First-principles data

transition-state theory on r2SCAN+rVV10 run on H-passivated Si(100)-2×1 with each dimer atom bonded to one H, reaction SiH3Me → SiH2Me* + H* (opening one of the surface's Si-Si bonds; SiH3Me = methylsilane), 1.18 nm² supercell, gas pressure 10 Pa (remark: this method missed its lab check on sticking probabilities) finished: Arrhenius activation energy of the reaction from the adsorbed state at 250 °C = 2.24 eV, log10 of the frequency factor for reaction of the adsorbed molecule in s⁻¹ at 250 °C = 12.9, log10 of the surface reaction rate constant relative to the adsorbed state, k in s⁻¹, T = 250 °C = -8.6, log kb (base 10, backward reaction, s⁻¹) at 250 °C = -8.3, log10 of the probability of reaction per gas-surface collision at 250 °C = -22.4
transition-state theory on rev-vdW-DF2//r2SCAN+rVV10 run on a-SiO2 with an OH site density of 4.1 sites/nm², reaction O-H* + Ru(acac)3 → O-Ru(acac)2* + Hacac (Ru(acac)3 = tris(acetylacetonato)ruthenium) at a full inhibitor layer of acetic acid (bound by AcOH + OH* → C2H3O2* + H2O; 3.4 per nm²), less one molecule per cell,, 1.45 nm² supercell, gas pressure 10 Pa (remark: not checked against measurements; crowded by its periodic images; from a constrained structure, not a true saddle; one patch of a glass that a learned potential made; the slab has a lower form; the top may be a constrained point on the way into the layer; with estimated vibrations) finished: Arrhenius activation energy of the reaction from the adsorbed state at 250 °C = 1.82 eV, log10 of the surface reaction rate constant relative to the adsorbed state, k in s⁻¹, T = 250 °C = -7.0
transition-state theory on optB88-vdW//r2SCAN+rVV10 run on a-Al2O3 with an OH site density of 7.2 sites/nm², reaction O-H* + MoO2Cl2 → O-MoO2Cl* + HCl at a full inhibitor layer of acetylacetone (enol) (bound by Hacac + OH* → C5H7O2* + H2O; 3.6 per nm²), 1.11 nm² supercell, gas pressure 10 Pa (remark: not checked against measurements; one patch of a glass that a learned potential made; the slab has a lower form; with estimated vibrations) finished: Arrhenius activation energy of the reaction from the adsorbed state at 400 °C = 1.07 eV, log10 of the surface reaction rate constant relative to the adsorbed state, k in s⁻¹, T = 400 °C = 4.1, log kb (base 10, backward reaction, s⁻¹) at 400 °C = 11.1, activation energy from the local Arrhenius slope for gaseous product desorption at 400 °C = 0.36 eV, log10[k_des(product) (s⁻¹)] at 400 °C = 12.6, log10 of the probability of reaction per gas-surface collision at 400 °C = -9.5
transition-state theory on rev-vdW-DF2//r2SCAN+rVV10 run on amorphous Ta2O5 with 4.7 OH per nm², reaction O-H* + Ru(C6H6)(chd) → O-Ru(C6H6)(chd·H)* (Ru(C6H6)(chd) = (benzene)(1,3-cyclohexadiene)ruthenium), 1.27 nm² cell, gas at 10 Pa (remark: this method missed its lab check on sticking probabilities; a lower path may exist; one patch of a glass that a learned potential made; the slab has a lower form) finished: Arrhenius activation energy of the reaction from the adsorbed state at 250 °C = 0.49 eV, log10 of the surface reaction rate constant relative to the adsorbed state, k in s⁻¹, T = 250 °C = 7.8, log10(r_fwd / s⁻¹) per site at 250 °C, reverse reaction neglected = 2.1
transition-state theory on rev-vdW-DF2//r2SCAN+rVV10 run on clean Mo(110) surface, reaction SiMe2(C2H4CF3)(NMe2) → C7H15F3NSi* + H* (by C-H scission; SiMe2(C2H4CF3)(NMe2) = (dimethylamino)dimethyl(3,3,3-trifluoropropyl)silane), 1.12 nm² supercell, gas pressure 10 Pa (remark: this method missed its lab check on sticking probabilities) finished: Arrhenius activation energy of the reaction from the adsorbed state at 250 °C = 0.31 eV, log10 of the surface reaction rate constant relative to the adsorbed state, k in s⁻¹, T = 250 °C = 9.5, log kb (base 10, backward reaction, s⁻¹) at 250 °C = 2.1, log10 of the probability of reaction per gas-surface collision at 250 °C = 0.0
transition-state theory on HSE06-D3(BJ)//r2SCAN+rVV10 run on a-Si3N4 with an areal density of 4.3 per nm² for NH2 and 4.3 per nm² for NH, reaction N-H* + MoCl5 → N-MoCl4* + HCl at a full inhibitor layer of HCOOH (bound by HCOOH + NH2* → CHO2* + NH3; 4.3 per nm²), less one molecule per cell,, 1.16 nm² supercell, gas pressure 10 Pa (remark: not checked against measurements; its edge-sharing tetrahedra may be unusually reactive; one patch of a glass that a learned potential made; the slab has a lower form; with estimated vibrations) finished: Arrhenius activation energy of the reaction from the adsorbed state at 400 °C = 1.23 eV, log10 of the surface reaction rate constant relative to the adsorbed state, k in s⁻¹, T = 400 °C = 4.0, log kb (base 10, backward reaction, s⁻¹) at 400 °C = 3.4, log10 of the probability of reaction per gas-surface collision at 400 °C = -3.5
transition-state theory on rev-vdW-DF2//r2SCAN+rVV10 run on clean W(110) surface, reaction Zr(NMe2)4 → C8H23N4Zr* + H* (by C-H scission; Zr(NMe2)4 = tetrakis(dimethylamido)zirconium) at a full inhibitor layer of (dimethylamino)trimethylsilane (bound by SiMe3(NMe2) → SiC5H14N* + ½ H2; 2.0 per nm²), 1.48 nm² supercell, gas pressure 10 Pa (remark: not checked against measurements; an unconfirmed saddle; the inhibitors move aside, over an unknown barrier; with estimated vibrations) finished: Arrhenius activation energy of the reaction from the adsorbed state at 250 °C = 0.75 eV, log10 of the surface reaction rate constant relative to the adsorbed state, k in s⁻¹, T = 250 °C = 0.7, log10 of the probability of reaction per gas-surface collision at 250 °C = -14.0
transition-state theory on HSE06-D3(BJ)//r2SCAN+rVV10 run on amorphous TiO2 surface with 4.1 OH groups per nm² after chemisorption of Mo(CO)6 as Mo(CO)5* with elimination of CO, reaction Mo(CO)5* + H2 → Mo(CO)5(H2) (which leaves the surface), 1.46 nm² supercell, gas pressure 10 Pa (remark: not checked against measurements; one patch of a glass that a learned potential made) finished: Arrhenius activation energy of the reaction from the adsorbed state at 250 °C = 0.73 eV, log10 of the surface reaction rate constant relative to the adsorbed state, k in s⁻¹, T = 250 °C = 4.4, log kb (base 10, backward reaction, s⁻¹) at 250 °C = 8.2, activation energy from the local Arrhenius slope for gaseous product desorption at 250 °C = 0.74 eV, log10[k_des(product) (s⁻¹)] at 250 °C = 10.9, log10 of the probability of reaction per gas-surface collision at 250 °C = -8.0
transition-state theory on optB88-vdW//r2SCAN+rVV10 run on clean Cu(111) surface, reaction RuO4 → RuO3* + O*, 0.88 nm² supercell, gas pressure 10 Pa (remark: r2SCAN+rVV10 missed its lab check on sticking probabilities; a higher saddle may lie on the way) finished: Arrhenius activation energy of the reaction from the adsorbed state at 250 °C = 0.79 eV, log10 of the surface reaction rate constant relative to the adsorbed state, k in s⁻¹, T = 250 °C = 5.4, log kb (base 10, backward reaction, s⁻¹) at 250 °C = 8.8, log10(r_fwd / s⁻¹) per site at 250 °C, reverse reaction neglected = 4.2
transition-state theory on ωB97M-V//r2SCAN+rVV10 run on a-HfO2 with an OH site density of 6.7 sites/nm², reaction [C2H5S]* + HfCl4 → Cl* + [C2H5S]HfCl3 at a full inhibitor layer of ethanethiol (bound by EtSH + OH* → C2H5S* + H2O; 3.3 per nm²), less one molecule per cell,, 1.19 nm² supercell, gas pressure 10 Pa (remark: not checked against measurements; from a constrained structure, not a true saddle; one patch of a glass that a learned potential made; the true top may be higher; with estimated vibrations) finished: Arrhenius activation energy of the reaction from the adsorbed state at 250 °C = 1.26 eV, log10 of the surface reaction rate constant relative to the adsorbed state, k in s⁻¹, T = 250 °C = 1.0, log10 of the probability of reaction per gas-surface collision at 250 °C = 0.0
transition-state theory on optB88-vdW//r2SCAN+rVV10 run on bare TiC(100), reaction H2 → H* + H*, 1.21 nm² cell, gas at 10 Pa (remark: r2SCAN+rVV10 missed its lab check on barriers) finished: Arrhenius activation energy of the reaction from the adsorbed state at 250 °C = 0.76 eV, log10 of the surface reaction rate constant relative to the adsorbed state, k in s⁻¹, T = 250 °C = 4.4, log kb (base 10, backward reaction, s⁻¹) at 250 °C = -1.6, log10(r_fwd / s⁻¹) per site at 250 °C, reverse reaction neglected = -4.3
transition-state theory on ωB97M-V//r2SCAN+rVV10 run on 4H-SiC(0001), with one OH on each top Si atom, reaction Ru(tmm)(CO)3 → Ru(tmm)(CO)2* + CO (Ru(tmm)(CO)3 = tricarbonyl(trimethylenemethane)ruthenium), 0.98 nm² cell, gas at 10 Pa (remark: r2SCAN+rVV10 missed its lab check on sticking probabilities; a higher saddle may lie on the way; on the hexagonally stacked one of this polytype's two terraces) finished: Arrhenius activation energy of the reaction from the adsorbed state at 250 °C = 1.62 eV, log10 of the surface reaction rate constant relative to the adsorbed state, k in s⁻¹, T = 250 °C = -2.3, log10 of the probability of reaction per gas-surface collision at 250 °C = -15.3
transition-state theory on rev-vdW-DF2//r2SCAN+rVV10 run on H-passivated Ge(100)-2×1 with each dimer atom bonded to one H, reaction Ge-H* + SiH4 → Ge-SiH3* + H2, 1.28 nm² supercell, gas pressure 10 Pa (remark: this method missed its lab check on sticking probabilities; other bonds change too) finished: Arrhenius activation energy of the reaction from the adsorbed state at 250 °C = 1.52 eV, log10 of the surface reaction rate constant relative to the adsorbed state, k in s⁻¹, T = 250 °C = -2.9, log kb (base 10, backward reaction, s⁻¹) at 250 °C = -7.5, log10 of the probability of reaction per gas-surface collision at 250 °C = -15.9
transition-state theory on r2SCAN+rVV10 run on bare WC(0001), ending in W, reaction aniline → NHPh* + H* (by N-H scission), 0.88 nm² supercell, gas pressure 10 Pa (remark: this method missed its lab check on sticking probabilities) finished: Arrhenius activation energy of the reaction from the adsorbed state at 250 °C = 0.80 eV, log10 of the frequency factor for reaction of the adsorbed molecule in s⁻¹ at 250 °C = 13.4, log10 of the surface reaction rate constant relative to the adsorbed state, k in s⁻¹, T = 250 °C = 5.7, log kb (base 10, backward reaction, s⁻¹) at 250 °C = 3.4, log10 of the probability of reaction per gas-surface collision at 250 °C = 0.0
transition-state theory on r2SCAN+rVV10 run on pristine (100) surface of TiN, reaction Hf(NEtMe)4 → C12H31HfN4* + H* (by C-H scission, on the surface's metal atoms; Hf(NEtMe)4 = tetrakis(ethylmethylamido)hafnium), 1.16 nm² supercell, gas pressure 10 Pa (remark: this method missed its lab check on sticking probabilities; crowded by its periodic images) finished: Arrhenius activation energy of the reaction from the adsorbed state at 250 °C = 1.01 eV, log10 of the frequency factor for reaction of the adsorbed molecule in s⁻¹ at 250 °C = 13.0, log10 of the surface reaction rate constant relative to the adsorbed state, k in s⁻¹, T = 250 °C = 3.3, log kb (base 10, backward reaction, s⁻¹) at 250 °C = 7.0, log10 of the probability of reaction per gas-surface collision at 250 °C = 0.0
transition-state theory on HSE06-D3(BJ)//r2SCAN+rVV10 run on amorphous WO3, OH coverage 4.1 nm⁻² (native WOx model), reaction O-H* + Ru(EtCp)2 → O-Ru(EtCp)* + EtCpH (Ru(EtCp)2 = bis(ethylcyclopentadienyl)ruthenium) at a full inhibitor layer of butylphosphonic acid (bound by BuPO3H2 + OH* → PC4H10O3* + H2O; 1.4 per nm²), less one molecule per cell,, 1.46 nm² supercell, gas pressure 10 Pa (remark: not checked against measurements; from a constrained structure, not a true saddle; one patch of a glass that a learned potential made; with estimated vibrations) finished: Arrhenius activation energy of the reaction from the adsorbed state at 250 °C = 1.54 eV, log10 of the surface reaction rate constant relative to the adsorbed state, k in s⁻¹, T = 250 °C = -1.7, log kb (base 10, backward reaction, s⁻¹) at 250 °C = 13.0, log10 of the probability of reaction per gas-surface collision at 250 °C = -7.3
transition-state theory on r2SCAN+rVV10 run on AlN(0001) surface terminated by NH2 on three quarters of the top Al and by NH3 on the remaining quarter, reaction N-H* + Hf(MeCp)2Me2 → N-Hf(MeCp)2Me* + CH4 (with that N pulled off the surface in the product's settled form, so that the unit has no bond to the surface; Hf(MeCp)2Me2 = dimethylbis(methylcyclopentadienyl)hafnium), 1.00 nm² supercell, gas pressure 10 Pa (remark: this method missed its lab check on sticking probabilities; the polar slab has an unscreened field; the saddle covers only part of the step) finished: Arrhenius activation energy of the reaction from the adsorbed state at 250 °C = 2.08 eV, log10 of the frequency factor for reaction of the adsorbed molecule in s⁻¹ at 250 °C = 11.5, log10 of the surface reaction rate constant relative to the adsorbed state, k in s⁻¹, T = 250 °C = -8.5, log10 of the probability of reaction per gas-surface collision at 250 °C = -19.9
transition-state theory on optB88-vdW//r2SCAN+rVV10 run on clean Ru(0001) surface, reaction Ru(dmpd)2 → C14H21Ru* + H* (by C-H scission; Ru(dmpd)2 = bis(2,4-dimethylpentadienyl)ruthenium) at a full inhibitor layer of acetic acid (bound by AcOH → C2H3O2* + ½ H2; 7.6 per nm²), less one molecule per cell,, 1.57 nm² supercell, gas pressure 10 Pa (remark: not checked against measurements; with estimated vibrations) finished: Arrhenius activation energy of the reaction from the adsorbed state at 250 °C = 1.79 eV, log10 of the surface reaction rate constant relative to the adsorbed state, k in s⁻¹, T = 250 °C = -4.9, log10 of the probability of reaction per gas-surface collision at 250 °C = -17.7
transition-state theory on r2SCAN+rVV10 run on Cu2O(100) with 5.6 bridging OH per nm² (a model of copper's native oxide), reaction [C4H9O3P]H* + Hf(NMe2)4 → [C4H9O3P]Hf(NMe2)3* + HNMe2 (Hf(NMe2)4 = tetrakis(dimethylamido)hafnium) at a full inhibitor layer of butylphosphonic acid (bound by BuPO3H2 + OH* → PC4H10O3* + H2O; 5.6 per nm²), less one molecule per cell,, 1.43 nm² cell, gas at 10 Pa (remark: not checked against measurements; a higher saddle may lie on the way; a surface atom is drawn up, over an unknown barrier; from a constrained structure, not a true saddle; includes a rearrangement of the surface; the reference layer relaxed to a lower form; the top may be a constrained point on the way into the layer; with estimated vibrations) finished: Arrhenius activation energy of the reaction from the adsorbed state at 250 °C = 2.46 eV, log10 of the frequency factor for reaction of the adsorbed molecule in s⁻¹ at 250 °C = 9.9, log10 of the surface reaction rate constant relative to the adsorbed state, k in s⁻¹, T = 250 °C = -13.8, log10 of the probability of reaction per gas-surface collision at 250 °C = -27.0
transition-state theory on r2SCAN+rVV10 run on wurtzite CoO(0001) with 5.7 bridging OH per nm² (a model of cobalt's native oxide), reaction O-H* + HfCl4 → O-HfCl3* + HCl at a full inhibitor layer of butanethiol (bound by BuSH + OH* → C4H9S* + H2O; 5.7 per nm²), less one molecule per cell,, 1.40 nm² cell, gas at 10 Pa (remark: not checked against measurements; from a constrained structure, not a true saddle; the top may be a constrained point on the way into the layer; with estimated vibrations) finished: Arrhenius activation energy of the reaction from the adsorbed state at 250 °C = 1.21 eV, log10 of the frequency factor for reaction of the adsorbed molecule in s⁻¹ at 250 °C = 12.3, log10 of the surface reaction rate constant relative to the adsorbed state, k in s⁻¹, T = 250 °C = 0.7, log10 of the probability of reaction per gas-surface collision at 250 °C = -7.1
transition-state theory on rev-vdW-DF2//r2SCAN+rVV10 run on clean Pt(111) surface, reaction C5H14NSi* + H2 → SiMe3(NMe2) + H* at a full inhibitor layer of (dimethylamino)trimethylsilane (bound by SiMe3(NMe2) → SiC5H14N* + ½ H2; 1.8 per nm²), 1.67 nm² supercell, gas pressure 10 Pa (remark: r2SCAN+rVV10 missed its lab check on layers' densities and losses) finished: Arrhenius activation energy of the reaction from the adsorbed state at 250 °C = 0.28 eV, log10 of the surface reaction rate constant relative to the adsorbed state, k in s⁻¹, T = 250 °C = 9.6, log kb (base 10, backward reaction, s⁻¹) at 250 °C = 6.0, activation energy from the local Arrhenius slope for gaseous product desorption at 250 °C = 0.92 eV, log10[k_des(product) (s⁻¹)] at 250 °C = 9.8, log10 of the probability of reaction per gas-surface collision at 250 °C = -4.4